First-principles data

- α-Al₂O₃, C incorporated on the O sublattice neighboring Mg incorporated on the Al sublattice, lowest formation energy configuration for each q: DD-r2SCAN (remark: not checked against measurements) relaxation volume in charge state +1 with the Fermi level at the valence band maximum 8.1 Å3, V_rel (q = +1, EF = CBM) 16.1 Å3, strain derivative of the defect formation energy, dE_f/dε, for biaxial tension in the (001) plane, q = +1, EF at the VBM -229 meV/%, lowest slope of formation energy vs. tensile strain among defect orientations, uniaxial stress along [100], charge +1, Fermi level at the valence band maximum -187 meV/%, upper limit over orientations of the formation energy vs. tensile strain slope, uniaxial stress along [100], charge +1, Fermi energy at the valence band edge -27 meV/%